transition-state theory on HSE06-D3(BJ)//r2SCAN+rVV10 run on Si(100)-(2×1), with one OH and one H on each dimer, and every OH on the same side of the row, reaction O-H* + MgCp2 → O-Mg(C5H5)* + CpH (first ligand exchange), 1.18 nm² cell (remark: r2SCAN+rVV10 missed its lab check on barriers; a higher saddle may lie on the way) finished: log10(k_f/s⁻¹) at 100 °C starting from the adsorbed pre-reaction complex = 9.7, log10(k_f/s⁻¹) at 200 °C starting from the adsorbed pre-reaction complex = 10.4, log10(k_f/s⁻¹) at 300 °C starting from the adsorbed pre-reaction complex = 10.9, log10(k_f/s⁻¹) at 400 °C starting from the adsorbed pre-reaction complex = 11.2
transition-state theory on r2SCAN+rVV10 run on otherwise clean Si(001)-2×1, with one Ge atom in the nearest like top site that isn't bonded to the site, reaction SiH2* → SiH* + H* (decomposition of an adsorbed fragment; the group's H moves to a surface Si atom that is two bonds from its site) bridging the two atoms of one dimer (Si and Si), 2.36 nm² cell (remark: this method missed its lab check on barriers; the path was followed in a higher electronic state) finished: log₁₀ of the first-order rate constant for barrier crossing at 400 °C, in s⁻¹ = 5.3, log₁₀ of the first-order rate constant for barrier crossing at 600 °C, in s⁻¹ = 7.1, log₁₀ of the first-order rate constant for barrier crossing at 800 °C, in s⁻¹ = 8.2, log₁₀ of the first-order rate constant for barrier crossing at 1000 °C, in s⁻¹ = 9.0
transition-state theory on ωB97M-V//r2SCAN+rVV10 with a CCSD(T) cluster correction run on silanol-terminated SiO2(101) in the α-cristobalite structure, α_OH = 4.9 OH/nm² (single silanols only), reaction O-SiH2I* + H2O + H2O → O-SiH2(OH)* + HI + H2O (co-reactant's ligand exchange; following O-H* + SiH2I2 → O-SiH2I* + HI; the grafted Si is bonded to one O of the surface), 1.63 nm² slab cell (remark: r2SCAN+rVV10 missed its lab check on barriers; a higher saddle may lie on the way; the products lie above the transition state) finished: log k (base 10, s⁻¹) relative to an intermediate as the starting state, T = 100 °C = 7.9, log k (base 10, s⁻¹) relative to an intermediate as the starting state, T = 200 °C = 9.2, log k (base 10, s⁻¹) relative to an intermediate as the starting state, T = 300 °C = 10.1, log k (base 10, s⁻¹) relative to an intermediate as the starting state, T = 400 °C = 10.7